DFT results

r²SCAN predicts that SrPtGe2 (Immm) has a D_calc of 8.44 g/cm3, a decomposition energy (negative if stable) of 34 meV per atom, an E_coh per atom of 4.56 eV/atom and an electronic density of states at the Fermi level N(E_F) of 0.34 per eV per atom.

PBEsol gives tetragonal TbTi2Ga4 (I4/mmm) a D_calc of 7.37 g/cm3, a decomposition energy (negative if stable) of 16 meV per atom and an electronic density of states at the Fermi level N(E_F) of 0.77 per eV per atom.